Simulation summary

MoO2(acac)2 adsorbed on Mo(110), acac: acetylacetonate by optB88-vdW//rev-vdW-DF2 (remark: the same calculation in rev-vdW-DF2 missed its lab check on binding energies; some starts fell apart, so it may be short-lived) → harmonic-oscillator adsorption free energy at 10 Pa, 200 °C -4.30 eV, harmonic-oscillator adsorption free energy at 10 Pa, 300 °C -3.94 eV, harmonic-oscillator adsorption free energy at 10 Pa, 400 °C -3.59 eV